| Crystal | Case | Functional | Remark | Energy referenced to the polar Pca21 structure [meV per formula unit] |
|---|---|---|---|---|
| antipolar Pbca phase of ZrO₂ with Ba and W substituted on 3.12% and 3.12% of the cation sites, respectively | no applied stress, one SQS realization with cell contents Zr₃₀BaWO₆₄ | r2SCAN meta-GGA | not checked against measurements | -12.0 |
| tetragonal (P42/nmc) Hf0.5Zr0.5O2 with Ho on 6.25% of the cation sites and compensating vacancies on 1.56% of the O sites | stress-free, one quasi-random Hf15Zr15Ho2O63 cell | DFT-LDA | the same calculation in r2SCAN+rVV10 missed its lab check | 2.0 |
| (Sr, W) co-doped monoclinic Hf₀.₅Zr₀.₅O₂ (P21/c) with 6.25% Sr and 6.25% W on the cation sites | no applied stress, one SQS realization with cell contents Hf₁₄Zr₁₄Sr₂W₂O₆₄ | HSE06 on r2SCAN+rVV10 geometries | not checked against measurements | -44.2 |
| Pbcn-phase HfO₂ with Y and V substituting 3.12% and 3.12% of the cations, respectively | no applied stress, one SQS realization with cell contents Hf₃₀YVO₆₄ | r2SCAN+rVV10 | not checked against measurements | 51.8 |